First-principles data

GGA-PBEsol run on cubic PdSe₂ (palladium diselenide) (space group Pa3̄), Sb atom occupying a Se lattice site, dopant: Sb, 12.5% finished: density of states within about 0.4 eV of the Fermi level = 0.543 states/eV per atom